Task: estimate the r²SCAN result for a complex of O substituting for As and the H interstitial (O_As–H_i) in GaAs (charge 0, atom: As with 4 Ga at 2.43 to 2.44 Å, 3.3 Å from the defect).
Answer: Bader charge of As (ground state) -0.68 e and change in the Bader charge of As (from the perfect crystal) -0.01 e